DFT results

| compound | system | theory | remark | initial-state As 3d binding-energy shift from the perfect crystal (mean over 3 atoms 3.0 Å from the defect's centre) [eV] |
|---|---|---|---|---|
| GaAs | complex formed by a Te-for-As substitution and a Cu-for-Ga substitution (TeAs–CuGa), charge state -1 | r2SCAN | such values missed their lab check; one k-point can split like atoms by about 0.3 eV | -0.70 |